Computed values

Compound; Symmetry; Case; Theory; Remark; Result
A15 Mo3Al; Pm-3n; +2% uniaxial strain along [111]; r²SCAN+rVV10; -; density of states N(E) averaged over approximately E_F ± 0.2 eV 0.453 states/eV per atom
BaCaSnBiO6; F-43m; at 12 GPa; HSE06; -; density of states N(E) averaged over approximately E_F ± 0.2 eV 0.090 states/eV per atom
Mg4Pd3Cu; No. 166; -; HSE06; -; "density of states N(E) averaged over approximately E_F ± 0.2 eV 0.306 states/eV per atom; Hill-averaged shear modulus G_H 29.63 GPa; E_VRH 79.95 GPa; single-crystal elastic constant C11 145.1 GPa; single-crystal elastic constant C12 65.90 GPa; single-crystal elastic constant C13 54.09 GPa"
TaNbIr6; No. 187; -; LDA; -; density of states N(E) averaged over approximately E_F ± 0.2 eV 0.358 states/eV per atom
CaCu2Sn2; C2/m; -; HSE06; -; density of states N(E) averaged over approximately E_F ± 0.2 eV 0.300 states/eV per atom
rocksalt gallium(II) telluride; No. 225; at 4 GPa; HISS; -; "density of states N(E) averaged over approximately E_F ± 0.2 eV 0.337 states/eV per atom; mean Fermi velocity ⟨v_F⟩ 13.12 10⁵ m/s"
Ba2GaSn2; Cmc21; on the lattice of Ba2GaBi2; r2SCAN; -; density of states N(E) averaged over approximately E_F ± 0.2 eV 0.737 states/eV per atom
CaScSb2; I4/mmm; +1.2% biaxial strain in the (001) plane; rev-vdW-DF2; -; density of states N(E) averaged over approximately E_F ± 0.2 eV 0.737 states/eV per atom
AlMo5W3; Imm2; -; r2SCAN; -; density of states N(E) averaged over approximately E_F ± 0.2 eV 0.494 states/eV per atom
NbMoS4; R3m; +3% shear strain between [11-20] and [1-100]; r2SCAN; -; density of states N(E) averaged over approximately E_F ± 0.2 eV 0.436 states/eV per atom
Ni6AlTe2; I4mm; +1.5% uniaxial strain along [001]; r2SCAN; -; "density of states N(E) averaged over approximately E_F ± 0.2 eV 0.578 states/eV per atom; energy relative to the unstrained structure 0.628 meV per atom; σ_uniaxial (tensile > 0) 1.016 GPa"
Nb3Au2; No. 139; -; LDA; -; density of states N(E) averaged over approximately E_F ± 0.2 eV 0.708 states/eV per atom
SbSO; I4/mmm; -; LDA; -; density of states N(E) averaged over approximately E_F ± 0.2 eV 0.113 states/eV per atom
Ba3SrAu2O; No. 12; +1% uniaxial deformation along [010]; vdW-DF-cx; -; density of states N(E) averaged over approximately E_F ± 0.2 eV 0.743 states/eV per atom
NdIrSb; No. 109; -; PBEsol+SOC; -; "density of states N(E) averaged over approximately E_F ± 0.2 eV 2.118 states/eV per atom; maximum spin magnetic moment on a single atom 2.961 Bohr magnetons; max. abs. orbital moment on a single atom 1.882 Bohr magnetons"
Ru4Co2PtNi; No. 38; -; AM05; -; "density of states N(E) averaged over approximately E_F ± 0.2 eV 1.332 states/eV per atom; spin polarization around the Fermi energy -0.76 %; maximum spin magnetic moment on a single atom 1.306 Bohr magnetons"
YRuPO; P4/nmm; -; vdW-DF2; -; density of states N(E) averaged over approximately E_F ± 0.2 eV 0.291 states/eV per atom
ZrRh2Ga; No. 225; -; HSE06; -; "density of states N(E) averaged over approximately E_F ± 0.2 eV 0.560 states/eV per atom; mean Fermi velocity ⟨v_F⟩ 4.665 10⁵ m/s"
Mg6AgGa2; No. 189; at the lattice parameters of Mg6CuGa2; PBEsol; -; density of states N(E) averaged over approximately E_F ± 0.2 eV 0.357 states/eV per atom
Ru2NiCu5; P3m1; -; vdW-DF3-opt2; -; density of states N(E) averaged over approximately E_F ± 0.2 eV 0.836 states/eV per atom
Au2Pb5; No. 166; at 1 GPa; r²SCAN+SOC; -; density of states N(E) averaged over approximately E_F ± 0.2 eV 0.482 states/eV per atom
K2AlF6; No. 164; at 15 GPa; LDA; -; density of states N(E) averaged over approximately E_F ± 0.2 eV 1.209 states/eV per atom
Heusler TiFe2Ga; -; -; LDA (VWN); doubtful: the cells may differ in a second way, such as a distortion that only some of them made, so their differences needn't come from the stated change; density of states N(E) averaged over approximately E_F ± 0.2 eV 0.941 states/eV per atom
Nb3Zn2; No. 139; -; AM05; -; density of states N(E) averaged over approximately E_F ± 0.2 eV 0.833 states/eV per atom
Ti7Mo; No. 123; -; r²SCAN+SOC; -; density of states N(E) averaged over approximately E_F ± 0.2 eV 1.817 states/eV per atom
W2AlC; P63/mmc; -; WC; -; density of states N(E) averaged over approximately E_F ± 0.2 eV 0.623 states/eV per atom
Sr2RhCoSi2; P-4m2; -; revTPSS; -; density of states N(E) averaged over approximately E_F ± 0.2 eV 0.511 states/eV per atom
PtPdZnGa; No. 99; at the lattice parameters of PtPdAgGa; vdW-DF2; -; "density of states N(E) averaged over approximately E_F ± 0.2 eV 0.427 states/eV per atom; mean Fermi velocity ⟨v_F⟩ 5.819 10⁵ m/s"
VCo5Cu2; No. 139; -; rMS-RPBEl; doubtful; "density of states N(E) averaged over approximately E_F ± 0.2 eV 0.751 states/eV per atom; spin polarization around the Fermi energy -43.36 %; maximum spin magnetic moment on a single atom 1.534 Bohr magnetons"
Nb7Ni; Im-3m; on the lattice of V7Ni; LDA; -; "density of states N(E) averaged over approximately E_F ± 0.2 eV 0.695 states/eV per atom; maximum spin magnetic moment on a single atom 0.000 Bohr magnetons"
RhPd8; No. 139; (001) in-plane biaxial strain of +2.25%, no out-of-plane cell relaxation; r2SCAN; -; "density of states N(E) averaged over approximately E_F ± 0.2 eV 2.214 states/eV per atom; half-trace of the in-plane stress tensor (compression negative) 7.963 GPa"
Sr2FeIr4Ge3; P-4m2; on the lattice of Ca2FeIr4Ge3; v2-sregTM; -; "density of states N(E) averaged over approximately E_F ± 0.2 eV 0.562 states/eV per atom; spin polarization around the Fermi energy -33.58 %; maximum spin magnetic moment on a single atom 2.860 Bohr magnetons"